Simulation summary

Ba₂CaO₃ (space group P3̄m1, No. 164) / G0W0 with the Bethe-Salpeter equation (from r2SCAN) / lowest direct excitonic transition energy from G₀W₀ and the Bethe–Salpeter equation 3.92 eV / calculated Eb of the optical-gap exciton 0.49 eV
rock-salt SrO (space group Fm-3m) / G0W0 with the Bethe-Salpeter equation (from r2SCAN) / lowest direct excitonic transition energy from G₀W₀ and the Bethe–Salpeter equation 5.27 eV / calculated Eb of the optical-gap exciton 0.48 eV
Ca₄H₅(NH)(NH₂) (space group Cm, No. 8) / G0W0 with the Bethe-Salpeter equation (from r2SCAN) / lowest direct excitonic transition energy from G₀W₀ and the Bethe–Salpeter equation 4.10 eV / calculated Eb of the optical-gap exciton 0.86 eV
BeMoO₄ (beryllium molybdate) (space group I4̄, No. 82) / G0W0 with the Bethe-Salpeter equation (from r2SCAN) / lowest direct excitonic transition energy from G₀W₀ and the Bethe–Salpeter equation 4.48 eV / calculated Eb of the optical-gap exciton 2.85 eV
Li2Mg5In2O9 (space group Cm) / G0W0 with the Bethe-Salpeter equation (from r2SCAN) / lowest direct excitonic transition energy from G₀W₀ and the Bethe–Salpeter equation 5.34 eV / calculated Eb of the optical-gap exciton 0.39 eV
Li2Ca2IF5 (space group P4/nmm) / G0W0 with the Bethe-Salpeter equation (from r2SCAN) / lowest direct excitonic transition energy from G₀W₀ and the Bethe–Salpeter equation 6.39 eV / calculated Eb of the optical-gap exciton 0.73 eV
LiTiWSbO₈ (space group P4̄2₁m, No. 113) / G0W0 with the Bethe-Salpeter equation (from r2SCAN) / lowest direct excitonic transition energy from G₀W₀ and the Bethe–Salpeter equation 3.34 eV
rhombohedral perovskite lanthanum aluminum oxide / G0W0 with the Bethe-Salpeter equation (from r2SCAN) / lowest direct excitonic transition energy from G₀W₀ and the Bethe–Salpeter equation 5.85 eV / calculated Eb of the optical-gap exciton 0.31 eV
CdAs2O6 (space group P-31m) / G0W0 with the Bethe-Salpeter equation (from r2SCAN) / lowest direct excitonic transition energy from G₀W₀ and the Bethe–Salpeter equation 5.10 eV / calculated Eb of the optical-gap exciton 0.29 eV
chalcopyrite lithium gallium ditelluride (space group I4̄2d, No. 122) / G0W0 with the Wannier-Mott model (from r2SCAN) (remark: with the binding by the Wannier-Mott model) / lowest direct excitonic transition energy from G₀W₀ and the Bethe–Salpeter equation 2.99 eV
Rb₂MgHfO₂F₄ (space group P4/mmm, No. 123) / G0W0 with the Bethe-Salpeter equation (from r2SCAN) / lowest direct excitonic transition energy from G₀W₀ and the Bethe–Salpeter equation 5.57 eV / calculated Eb of the optical-gap exciton 1.31 eV
alpha-lithium metaaluminate (space group R3̄m, No. 166) / G0W0 with the Bethe-Salpeter equation (from r2SCAN) / lowest direct excitonic transition energy from G₀W₀ and the Bethe–Salpeter equation 9.45 eV / calculated Eb of the optical-gap exciton 0.76 eV
PbSeO4 (space group C2/c) / G0W0 with the Bethe-Salpeter equation (from r2SCAN) / lowest direct excitonic transition energy from G₀W₀ and the Bethe–Salpeter equation 5.01 eV / calculated Eb of the optical-gap exciton 0.41 eV
InAl₂As₃ (space group Cc, No. 9) / G0W0 with the Wannier-Mott model (from r2SCAN) / lowest direct excitonic transition energy from G₀W₀ and the Bethe–Salpeter equation 2.24 eV
HfTiO₄ (hafnium titanate) (space group P1̄, No. 2) / G0W0 with the Bethe-Salpeter equation (from r2SCAN) / lowest direct excitonic transition energy from G₀W₀ and the Bethe–Salpeter equation 4.40 eV / calculated Eb of the optical-gap exciton 0.92 eV
MgZnO₂ (space group P4/mmm, No. 123) / G0W0 with the Bethe-Salpeter equation (from r2SCAN) / lowest direct excitonic transition energy from G₀W₀ and the Bethe–Salpeter equation 5.25 eV / calculated Eb of the optical-gap exciton 0.24 eV
CsDySeS (space group P63mc) / G0W0 with the Bethe-Salpeter equation (from r2SCAN) (remark: 4f levels left out) / lowest direct excitonic transition energy from G₀W₀ and the Bethe–Salpeter equation 3.94 eV / calculated Eb of the optical-gap exciton 0.28 eV
T2-MgAl2C2 (space group P-3m1) / G0W0 with the Wannier-Mott model (from r2SCAN) (remark: with the binding by the Wannier-Mott model) / lowest direct excitonic transition energy from G₀W₀ and the Bethe–Salpeter equation 4.02 eV
Sb2O(SO4)(TeO3) (space group P-1) / G0W0 with the Bethe-Salpeter equation (from r2SCAN) / lowest direct excitonic transition energy from G₀W₀ and the Bethe–Salpeter equation 4.92 eV / calculated Eb of the optical-gap exciton 0.85 eV